compound; space group; theory; remark; result
NbFeAs; P-62m; DFT (PBEsol); not the ground state; "crystallographic density Dx 9.025 g/cm3; mean nearest-neighbour distance 2.448 Å; lattice constant a 6.195 Å; c lattice constant 3.714 Å; average of the 4 shortest interatomic distances from the Fe site 2.392 Å"
La5InSe4; I4/m; PET-OMat-S (machine-learned potential); without LO-TO splitting; highest Γ-point phonon frequency 165 cm^-1